formula & space group & case & functional & remark & result \\
\hline
α-cristobalite SiO2(101) with 4.9 single silanols per nm² & - & band of the bend of OH bonded to Ru and Si (mixed with the rock of CH3 bonded to C; one mode per cell) at the reacting site after the step O-H* + Ru(EtCp)(dmpd) → O-Ru(dmpd)* + EtCpH (dmpd = 2,4-dimethylpentadienyl), 1.6 nm² cell & r2SCAN+rVV10 & such values missed their lab check in r2SCAN+rVV10; the product may have lower forms & wave number (harmonic) 1043 cm^-1 \\
bare Mo(110) surface & - & band of the in-plane vibration of H bonded to three Mo (mixed with the up-and-down vibration of H bonded to three Mo; 2 modes per cell) at the reacting site after the step SiH4 → SiH3* + H*, 1.1 nm² surface cell & PBEsol & such values missed their lab check in r2SCAN+rVV10; the product may have lower forms & intensity-weighted mean harmonic frequency 775 cm^-1 \\
hydrogen-terminated silicon (100)-(2×1) with one hydrogen atom at each end of every dimer & - & band of the bend of SiH bonded to three Si (10 modes per cell) at the reacting site before the step Si-H* + MoOCl4 → Si-MoOCl3* + HCl, 1.2 nm² surface cell & r2SCAN+rVV10 & - & intensity-weighted mean harmonic frequency 619 cm^-1; vibrational wavenumber in the harmonic approximation with hydrogen exchanged for deuterium 457 cm^-1 \\
bare Ru(0001) surface & - & band of the bend of NH bonded to three Ru (mixed with the in-plane vibration of H bonded to three Ru; 2 modes per cell) at the reacting site after the step NH2* → NH* + H* (earlier: NH2 is adsorbed alone), 1.0 nm² surface cell & r2SCAN+rVV10 & such values missed their lab check in r2SCAN+rVV10; the product may have lower forms & intensity-weighted mean harmonic frequency 730 cm^-1 \\
β-phase Si$_{3}$N$_{4}$ (0001) surface with areal densities of 6.0 NH$_{2}$/nm² and 6.0 NH/nm² & - & band of the antisymmetric Si-C stretch of CH3 bonded to Si (mixed with the rock of CH3 bonded to Si; the lower in wavenumber of 2 such; one mode per cell) at the reacting site after the step N-H* + SiMe3(NMe2) → N-SiMe2(NMe2)* + CH4, 1.5 nm² surface cell & PBEsol & such values missed their lab check in r2SCAN+rVV10; the product may have lower forms & wave number (harmonic) 655 cm^-1 \\
($\bar{1}$11) facet of monoclinic HfO$_{2}$ hydroxylated to 2.3 terminal and 2.3 bridging OH sites per nm² & - & band of the symmetric C-H stretch of CH2 bonded to C and Ga (one mode per cell) at the reacting site after the step O-H* + GaEt3 → O-GaEt2* + C2H6, 1.3 nm² surface cell & r2SCAN+rVV10 & such values missed their lab check in r2SCAN+rVV10; the product may have lower forms & wave number (harmonic) 2998 cm^-1; ν$_{anh}$ (Morse estimate) 2864 cm^-1; vibrational wavenumber in the harmonic approximation with hydrogen exchanged for deuterium 2179 cm^-1 \\
monoclinic ZrO2 & P21/c & Ga on Zr's site next to N on O's site, charge +3, at a 3-fold site of O, C1 symmetry, local vibrational mode: the highest of 2, mainly a stretch of O-N & RPBE at r2SCAN's lattice & its lab check passed, but had no case like this & wave number within the harmonic approximation 1198 cm^-1 \\